According to ωB97M-V/SMD//B3LYP-D4, Ge-Se bond oxidation in an aqueous medium with Br2 as the oxidizing agent (GeSe represented by a GeH2(OH)-SeGeH3 cluster) (3 further explicit waters, etchant at 1 mol/L, multistep oxidation) (remark: this method missed its lab check) has a Gibbs energy of the intermediate relative to the separated reactants (with the bond whole, 25 °C) of 2.3 kJ/mol and a Gibbs energy of the product complex relative to the separated reactants (25 °C) of -76.8 kJ/mol.

According to r²SCAN-D4/SMD//B3LYP-D4, the aqueous cleavage of the Si-Br bond of Si(SiH3)3-Br (a cluster model of silicon after a halogen's etch) by HO2⁻ (keeping its O-O bond) (3 further explicit waters, etchant at 1 mol/L, associative path) (remark: this method missed its lab check) has a Gibbs energy of the intermediate relative to the separated reactants (adduct, 25 °C) of -55.7 kJ/mol.

At the ωB97M-V/C-PCM//B3LYP-D4 level, Si–H oxidation in Si(SiH3)2(OH)–H (Si cluster model) by H2O2(aq) (3 further explicit waters, etchant at 1 mol/L, multistep oxidation) (remark: this method missed its lab check) shows a Gibbs energy of the intermediate relative to the separated reactants (adduct, 25 °C) of 79.9 kJ/mol and a Gibbs energy of the second transition state relative to the separated reactants (H-O forms, Si-H breaks, O-O breaks and H transfer, 25 °C) of 129.5 kJ/mol.

At the PBE0-D3(BJ)/SMD//B3LYP-D4 level, Si-Si bond cleavage in SiH2(SiH3)-SiH3 (a cluster model of silicon) by F⁻ in aqueous solution (no further explicit waters, etchant at 1 mol/L, associative path) (remark: this method missed its lab check; with so few waters the separated reactants lie too high, so the etchant seems too reactive) shows a Gibbs energy of the intermediate relative to the separated reactants (adduct, 25 °C) of -24.7 kJ/mol and a Gibbs energy of the product complex relative to the separated reactants (25 °C) of 24.7 kJ/mol.

At the ωB97M-V/C-PCM//B3LYP-D4 level, aqueous Ga-O scission with NH3 as the etching species (Ga(OH)2(H2O)-OGa(OH)2(H2O) cluster for Ga2O3) (3 further explicit waters, etchant at 1 mol/L, a path on which the metal first binds the new group) (remark: this method missed its lab check; includes the metal's uptake of water; the metal may hold too few waters; forms with a further bridge, which can be much lower, were left out) shows a Gibbs energy of the intermediate relative to the separated reactants (with the bond whole and a new group other than water on the metal, 25 °C) of -33.4 kJ/mol and a Gibbs energy of the second transition state relative to the separated reactants (Ga-O breaks, 25 °C) of -10.6 kJ/mol.

At the PBE0-D3(BJ)/SMD//B3LYP-D4 level, aqueous-phase HCl attack cleaving the Sn–N linkage of the Sn(OH)3-NHSn(OH)3 cluster representing an oxidized tin nitride surface (3 further explicit waters, etchant at 1 mol/L, its parts already together, a path on which the metal first binds the new group) (remark: this method missed its lab check; includes the metal's uptake of water; the metal may hold too few waters; forms with a further bridge, which can be much lower, were left out) shows a Gibbs energy of the intermediate relative to the separated reactants (with the bond whole and a new group other than water on the metal, 25 °C) of -131.8 kJ/mol and a Gibbs energy of the product complex relative to the separated reactants (25 °C) of -144.3 kJ/mol.

At the ωB97M-V/C-PCM//B3LYP-D4 level, Si–O scission by HF(aq) in Si(OH)3-OPO(OH)2 (PSG cluster model) (3 further explicit waters, etchant at 1 mol/L, associative path) (remark: this method missed its lab check) shows a Gibbs energy of the intermediate relative to the separated reactants (adduct, 25 °C) of -25.2 kJ/mol.

At the r²SCAN-D4/SMD//B3LYP-D4 level, Ga(OH)2(H2O)–SbH2 + H3O⁺(aq) (Ga–Sb acid hydrolysis, GaSb cluster model) (3 further explicit waters, etchant at 1 mol/L, hydrolysis) (remark: this method missed its lab check; includes the metal's uptake of water; the metal may hold too few waters) shows a Gibbs energy of the intermediate relative to the separated reactants (with the bond whole and no new group other than water on the metal, 25 °C) of 24.8 kJ/mol and a Gibbs energy of the product complex relative to the separated reactants (25 °C) of 6.7 kJ/mol.

According to ωB97M-V/C-PCM//B3LYP-D4, the aqueous cleavage of the Si-H bond of Si(OSiH3)3-H (a cluster model of silicon's native oxide) by water (helped by ethylenediamine) (3 further explicit waters, etchant at 1 mol/L, associative path) (remark: this method missed its lab check) has a Gibbs energy of the intermediate relative to the separated reactants (adduct, 25 °C) of 24.1 kJ/mol and a Gibbs energy of the second transition state relative to the separated reactants (Si-H breaks and 2 H transfers, 25 °C) of 59.4 kJ/mol.

At the r²SCAN-D4/SMD//B3LYP-D4 level, Si-Si back-bond oxidation of corner SiF-Si on an H-saturated Si10 cluster mimicking a (111) silicon face, by HO2⁻ anions in water (3 further explicit waters, etchant at 1 mol/L, multistep oxidation) (remark: this method missed its lab check) shows a Gibbs energy of the intermediate relative to the separated reactants (with the bond whole, 25 °C) of 5.4 kJ/mol and a Gibbs energy of the second transition state relative to the separated reactants (Si-O forms, Si-Si breaks, O-O breaks and H transfer, 25 °C) of 7.7 kJ/mol.